First-principles data

PBEsol on r2SCAN+rVV10 geometries gives an orthorhombic (Pca2_1) Hf₀.₅Zr₀.₅O₂(001) ferroelectric capacitor with Ti-terminated TiN(111) electrodes at zero bias (8 cation planes thick, ordered alloy, rock-salt TiN strained to fit the film, single domain, polarization counted from cubic fluorite, with Ga in place of all the outermost cations and 1/2 O removed for each outermost cation at its top interface, polarized away from the top interface) (remark: the same calculation in HSE06 missed its lab check; an interface reacted; the film became distorted at an interface) an electron Schottky barrier height with polarization pointing away from the interface of 1.93 eV, a Φ_n (P pointing toward the interface) of 0.27 eV, a p-type Schottky barrier with polarisation pointing away from the interface of 2.14 eV and a hole barrier Φ_h at the interface with positive bound polarization charge of 3.80 eV.
LDA on r2SCAN+rVV10 geometries predicts that a short-circuited Au(111)/ZrO₂(111)/Au(111) capacitor with the film in the ferroelectric Pca2_1 phase (t_FE = 6 cation layers, Au (fcc) strained to the FE, abrupt interfaces, single domain, P referenced to Fm-3m fluorite) (remark: the same calculation in HSE06 missed its lab check; the electrode is strained by up to 6.8%; an electrode reconstructed) has an electron Schottky barrier height with polarization pointing away from the interface of 1.85 eV, a Φ_n (P pointing toward the interface) of 1.57 eV, a p-type Schottky barrier with polarisation pointing away from the interface of 1.96 eV and a hole barrier Φ_h at the interface with positive bound polarization charge of 2.24 eV.
LDA on r2SCAN+rVV10 geometries predicts that a parallel-plate capacitor of wurtzite-type Al₀.₆₇Sc₀.₃₃N(0001) with both Mo(110) plates grounded (8 cation planes thick, ordered alloy with zigzag chains of the rarer cation, bcc Mo strained to fit the film, single domain, with 1/3 O added for each outermost cation at its top interface, polarized away from the top interface) (remark: the same calculation in HSE06 missed its lab check; an interface reacted) has an electron Schottky barrier height with polarization pointing away from the interface of 1.09 eV, a Φ_n (P pointing toward the interface) of 1.09 eV, a p-type Schottky barrier with polarisation pointing away from the interface of 1.68 eV and a hole barrier Φ_h at the interface with positive bound polarization charge of 1.69 eV.
spin-polarized r2SCAN+rVV10 on geometries relaxed without spin predicts that a polar tetragonal (P4mm) PbZr₀.₅Ti₀.₅O₃(001) slab between the (001) faces of two short-circuited palladium electrodes (16 cation planes thick, ending in (Zr,Ti)O2 below and PbO above, ordered alloy, fcc Pd strained to fit the film, single domain, polarized away from the top interface) (remark: the same calculation in HSE06 missed its lab check; an interface reacted) has an electron Schottky barrier height with polarization pointing away from the interface of 1.75 eV, a Φ_n (P pointing toward the interface) of 0.54 eV, a p-type Schottky barrier with polarisation pointing away from the interface of 1.06 eV and a hole barrier Φ_h at the interface with positive bound polarization charge of 2.27 eV.
PBEsol with a finer k-mesh on r2SCAN+rVV10 geometries predicts that a shorted capacitor of monoclinic (P21/c) Hf0.5Zr0.5O2 (001) between Rh(110) electrodes (8 cation planes thick, ordered alloy, clamped to the polar phase's lattice, twofold axis a along the polar phase's long axis, fcc Rh strained to fit the film, abrupt single-domain model) (remark: the same calculation in HSE06 missed its lab check) has a mean electron SBH of the two contacts of 1.23 eV and an average p-type Schottky barrier height of the two interfaces of 2.55 eV.
PBEsol with a finer k-mesh on r2SCAN+rVV10 geometries predicts that an orthorhombic (Pca2_1) Hf₀.₅Zr₀.₅O₂(001) ferroelectric capacitor with Ta-terminated TaN(111) electrodes at zero bias (thickness 8 cation planes, ordered alloy, NaCl-type TaN strained to the film, abrupt single-domain model, cubic fluorite as the polarization reference, top interface with 1/2 additional N per outermost cation, polarization down (away from the top)) (remark: the same calculation in HSE06 missed its lab check; an electrode reconstructed) has an electron Schottky barrier height with polarization pointing away from the interface of 0.87 eV, a Φ_n (P pointing toward the interface) of 1.58 eV, a p-type Schottky barrier with polarisation pointing away from the interface of 3.19 eV and a hole barrier Φ_h at the interface with positive bound polarization charge of 2.48 eV.
RPBE on r2SCAN+rVV10 geometries gives an orthorhombic (Pca2_1) HfO₂(001) ferroelectric capacitor with Ti-terminated TiN(111) electrodes at zero bias (8 cation planes thick, rock-salt TiN strained to fit the film, abrupt single-domain model, polarization counted from cubic fluorite, with 1 O added for each outermost cation at its top interface, polarized toward the top interface) (remark: the same calculation in HSE06 missed its lab check) an electron Schottky barrier height with polarization pointing away from the interface of 1.02 eV, a Φ_n (P pointing toward the interface) of 0.81 eV, a p-type Schottky barrier with polarisation pointing away from the interface of 3.54 eV and a hole barrier Φ_h at the interface with positive bound polarization charge of 3.75 eV.
LDA on r2SCAN+rVV10 geometries predicts that a short-circuited thin-film capacitor of (001)-oriented P4mm PbZr₀.₅Ti₀.₅O₃ contacted by the LaO planes of two LaNiO₃(001) electrodes (17 cation planes, (Zr,Ti)O₂-terminated ordered alloy, Pm-3m perovskite LaNiO₃ strained to fit the film, abrupt monodomain) (remark: the same calculation in HSE06 missed its lab check; the electrode is strained by up to 5.1%; sensitive to spin; carriers spilled into the film in r2SCAN+rVV10, so barriers and fields reflect a pinned band edge, not the interface) has an electron Schottky barrier height with polarization pointing away from the interface of 1.58 eV, a Φ_n (P pointing toward the interface) of -0.11 eV, a p-type Schottky barrier with polarisation pointing away from the interface of 0.80 eV and a hole barrier Φ_h at the interface with positive bound polarization charge of 2.48 eV.
PBEsol on r2SCAN+rVV10 geometries gives the Ru/o-HfO₂/Ru stack in short circuit ((111)-oriented Pca2_1 film, (0001)-oriented metal) (6 cation planes thick, hcp Ru strained to fit the film, abrupt single-domain model, polarization counted from cubic fluorite, with 1/2 H added for each outermost cation at its top interface, polarized away from the top interface) (remark: the same calculation in HSE06 missed its lab check) an electron Schottky barrier height with polarization pointing away from the interface of 1.93 eV, a Φ_n (P pointing toward the interface) of 2.01 eV, a p-type Schottky barrier with polarisation pointing away from the interface of 2.43 eV and a hole barrier Φ_h at the interface with positive bound polarization charge of 2.35 eV.
RPBE on r2SCAN+rVV10 geometries gives a slab of Pca2_1 Hf₀.₅Zr₀.₅O₂(001) in contact on both sides with the Si face of short-circuited CoSi₂(001) electrodes (8 cation planes thick, ordered alloy, fluorite-type CoSi2 strained to fit the film, abrupt single-domain model, polarization counted from cubic fluorite, with 1/2 O added for each outermost cation at its top interface, polarized away from the top interface) (remark: the same calculation in HSE06 missed its lab check; the electrode is strained by up to 5.1%) an electron Schottky barrier height with polarization pointing away from the interface of 2.29 eV, a Φ_n (P pointing toward the interface) of 1.53 eV, a p-type Schottky barrier with polarisation pointing away from the interface of 1.83 eV and a hole barrier Φ_h at the interface with positive bound polarization charge of 2.60 eV.
PBEsol with a finer k-mesh on r2SCAN+rVV10 geometries predicts that WZ ZnO(0001) between Mo-terminated MoN(0001) plates with no voltage across them (8 cation planes thick, NiAs-type MoN strained to fit the film, single domain) (remark: the same calculation in HSE06 missed its lab check; an interface reacted; a band edge is near the Fermi level in r2SCAN+rVV10, so carriers may spill into the film) has an electron Schottky barrier height with polarization pointing away from the interface of -0.92 eV, a Φ_n (P pointing toward the interface) of -1.20 eV, a p-type Schottky barrier with polarisation pointing away from the interface of 1.62 eV and a hole barrier Φ_h at the interface with positive bound polarization charge of 1.90 eV.
HSE06 band edges on the r2SCAN+rVV10 line-up predicts that the W/o-Hf₀.₅Zr₀.₅O₂/W stack in short circuit ((001)-oriented Pca2_1 film, (110)-oriented metal) (8 cation monolayers, chemically ordered alloy, epitaxially strained bcc W, ideal abrupt monodomain, nonpolar reference cubic fluorite, Mo substituted for the electrode metal in the plane next to the film at the top interface, P pointing toward the bottom, away from the top interface) (remark: this method missed its lab check) has an electron Schottky barrier height with polarization pointing away from the interface of 2.05 eV, a Φ_n (P pointing toward the interface) of 2.46 eV, a p-type Schottky barrier with polarisation pointing away from the interface of 3.72 eV and a hole barrier Φ_h at the interface with positive bound polarization charge of 3.31 eV.
TASK on r2SCAN+rVV10 geometries predicts that a short-circuited metal-ferroelectric-metal capacitor with (001)-oriented Pca21 Hf₀.₅Zr₀.₅O₂ and RuAl(110) electrodes (N = 8 cation planes, ordered alloy, CsCl-type RuAl electrodes strained to the film, abrupt, single domain, P zero in cubic fluorite, 1/2 extra N per outermost cation at the top interface, P pointing toward the bottom interface) (remark: the same calculation in HSE06 missed its lab check) has an electron Schottky barrier height with polarization pointing away from the interface of 2.10 eV, a Φ_n (P pointing toward the interface) of 2.03 eV, a p-type Schottky barrier with polarisation pointing away from the interface of 3.25 eV and a hole barrier Φ_h at the interface with positive bound polarization charge of 3.32 eV.
spin-polarized r2SCAN+rVV10 on geometries relaxed without spin gives an orthorhombic (Pca2_1) ZrO₂(001) ferroelectric capacitor with Ti-terminated TiN(111) electrodes at zero bias (8 cation planes thick, rock-salt TiN strained to fit the film, abrupt single-domain model, polarization counted from cubic fluorite, with 1/2 O removed for each outermost cation at its top interface, polarized toward the top interface) (remark: the same calculation in HSE06 missed its lab check; a band edge is near the Fermi level in r2SCAN+rVV10, so carriers may spill into the film; electrons in the film probably pin an interface's barrier) an electron Schottky barrier height with polarization pointing away from the interface of 0.83 eV, a Φ_n (P pointing toward the interface) of 0.23 eV, a p-type Schottky barrier with polarisation pointing away from the interface of 3.59 eV and a hole barrier Φ_h at the interface with positive bound polarization charge of 4.20 eV.
r2SCAN+rVV10 gives the Pd/o-Hf₀.₅Zr₀.₅O₂/Pd stack in short circuit ((001)-oriented Pca2_1 film, (110)-oriented metal) (monodomain ordered-alloy ferroelectric 8 cation layers thick, fcc Pd constrained to its in-plane lattice, abrupt interfaces, polarization with respect to Fm-3m fluorite) (remark: the same calculation in HSE06 missed its lab check; an electrode reconstructed) an electron Schottky barrier height with polarization pointing away from the interface of 2.54 eV, a Φ_n (P pointing toward the interface) of 3.02 eV, a p-type Schottky barrier with polarisation pointing away from the interface of 2.06 eV and a hole barrier Φ_h at the interface with positive bound polarization charge of 1.59 eV.
HSE06 band edges on the r2SCAN+rVV10 line-up predicts that a short-circuited Pt(111)/Hf₀.₅Zr₀.₅O₂(111)/Pt(111) capacitor with the film in the ferroelectric Pca2_1 phase (6 cation planes thick, ordered alloy, fcc Pt strained to fit the film, abrupt single-domain model, polarization counted from cubic fluorite, with 1/2 O added and 1/2 H added for each outermost cation at its top interface, polarized toward the top interface) (remark: this method missed its lab check; an electrode reconstructed) has an electron Schottky barrier height with polarization pointing away from the interface of 2.93 eV, a Φ_n (P pointing toward the interface) of 3.19 eV, a p-type Schottky barrier with polarisation pointing away from the interface of 2.82 eV and a hole barrier Φ_h at the interface with positive bound polarization charge of 2.56 eV.
HSE06 band edges on the r2SCAN+rVV10 line-up gives the Ni/o-Hf₀.₅Zr₀.₅O₂/Ni stack in short circuit ((001)-oriented Pca2_1 film, (111)-oriented metal) (monodomain ordered-alloy ferroelectric 8 cation layers thick, fcc Ni constrained to its in-plane lattice, abrupt interfaces, polarization with respect to Fm-3m fluorite) (remark: this method missed its lab check) an electron Schottky barrier height with polarization pointing away from the interface of 2.19 eV, a Φ_n (P pointing toward the interface) of 2.89 eV, a p-type Schottky barrier with polarisation pointing away from the interface of 3.59 eV and a hole barrier Φ_h at the interface with positive bound polarization charge of 2.89 eV.
PBEsol with a finer k-mesh on r2SCAN+rVV10 geometries predicts that the Cu/o-ZrO₂/Cu stack in short circuit ((001)-oriented Pca2_1 film, (111)-oriented metal) (t_FE = 8 cation layers, Cu (fcc) strained to the FE, abrupt interfaces, single domain, P referenced to Fm-3m fluorite) (remark: the same calculation in HSE06 missed its lab check) has a Φ_n (P pointing toward the interface) of 2.20 eV and a hole barrier Φ_h at the interface with positive bound polarization charge of 1.64 eV.
r2SCAN+rVV10 gives a polar tetragonal (P4mm) BaTiO₃(001) slab between the (001) faces of two short-circuited platinum electrodes (17 cation planes thick, ending in TiO2, fcc Pt strained to fit the film, abrupt single-domain model, with Al in place of all the outermost cations at its top interface, polarized toward the top interface, reached by spontaneous reversal from the opposite polarity) (remark: the same calculation in HSE06 missed its lab check; carriers spilled into the film in r2SCAN+rVV10, so barriers and fields reflect a pinned band edge, not the interface) an electron Schottky barrier height with polarization pointing away from the interface of 0.33 eV, a Φ_n (P pointing toward the interface) of -0.18 eV, a p-type Schottky barrier with polarisation pointing away from the interface of 1.89 eV and a hole barrier Φ_h at the interface with positive bound polarization charge of 2.40 eV.
HSE06 band edges on the r2SCAN+rVV10 line-up predicts that a hexagonal wurtzite Al₀.₆₇Sc₀.₃₃N(0001) slab between the Ti-terminated (111) surfaces of two TiN electrodes shorted together (8 cation planes thick, ordered alloy with zigzag chains of the rarer cation, rock-salt TiN strained to fit the film, single domain, with Ga in place of all the outermost cations at its top interface, polarized away from the top interface) (remark: this method missed its lab check; the electrode is strained by up to 5.6%; an interface reacted; carriers spilled into the film in r2SCAN+rVV10, so barriers and fields reflect a pinned band edge, not the interface) has an electron Schottky barrier height with polarization pointing away from the interface of -0.42 eV, a Φ_n (P pointing toward the interface) of 2.21 eV, a p-type Schottky barrier with polarisation pointing away from the interface of 4.94 eV and a hole barrier Φ_h at the interface with positive bound polarization charge of 2.31 eV.
RPBE on r2SCAN+rVV10 geometries gives WZ AlN(0001) between (0001)-oriented ruthenium plates with no voltage across them (8 cation planes thick, hcp Ru strained to fit the film, abrupt single-domain model, with 1 N added for each outermost cation at its top interface, polarized away from the top interface) (remark: the same calculation in HSE06 missed its lab check) an electron Schottky barrier height with polarization pointing away from the interface of 2.85 eV, a Φ_n (P pointing toward the interface) of 2.80 eV, a p-type Schottky barrier with polarisation pointing away from the interface of 1.48 eV and a hole barrier Φ_h at the interface with positive bound polarization charge of 1.54 eV.
spin-polarized r2SCAN+rVV10 on geometries relaxed without spin gives WZ Al₀.₈₆B₀.₁₄N(0001) between (0001)-oriented titanium plates with no voltage across them (monodomain film with 8 cation planes, chemically ordered with the minority cation in zigzag chains, lattice mismatch taken up by straining the hcp Ti) (remark: the same calculation in HSE06 missed its lab check; an electrode reconstructed; an interface reacted) an electron Schottky barrier height with polarization pointing away from the interface of 1.60 eV, a Φ_n (P pointing toward the interface) of 1.60 eV, a p-type Schottky barrier with polarisation pointing away from the interface of 3.13 eV and a hole barrier Φ_h at the interface with positive bound polarization charge of 3.13 eV.
PBEsol on r2SCAN+rVV10 geometries gives a shorted capacitor of wurtzite Al₀.₆₇Sc₀.₃₃N (0001) between a molybdenum (110) bottom electrode and an aluminum (111) top electrode (8 cation planes thick, ordered alloy with zigzag chains of the rarer cation, bcc Mo and fcc Al strained to fit the film, abrupt single-domain model, polarized toward the top interface) (remark: the same calculation in HSE06 missed its lab check) an electron Schottky barrier height with polarization pointing away from the interface of 0.78 eV, a Φ_n (P pointing toward the interface) of 0.83 eV, a p-type Schottky barrier with polarisation pointing away from the interface of 2.03 eV and a hole barrier Φ_h at the interface with positive bound polarization charge of 1.99 eV.